DFT results

Si, substitutional N dopant complexed with a substitutional Au dopant, charge +1, spin 1/2, about C1 symmetry, nucleus: Si with 4 Si at 2.32 to 2.36 Å, 6.09 Å from the atom with the most spin
functional: DD-PBE0 on HSE06 geometries
net spin on the atom (in its Voronoi cell): 0.040 electrons